Computed values

Bi2Te3-type In2Te3 in R-3m (-2.4% uniaxial strain along [0001]) was studied in r2SCAN+D3(BJ), where its average DOS within approximately ±0.2 eV of the Fermi level equals 0.219 states/eV per atom, its elastic strain energy equals 1.593 meV per atom and its σ_uniaxial (tensile > 0) equals -0.749 GPa. Within r2SCAN+SOC, TaNb₃Mo₄ in No. 47 is found to have an average DOS within approximately ±0.2 eV of the Fermi level of 0.583 states/eV per atom.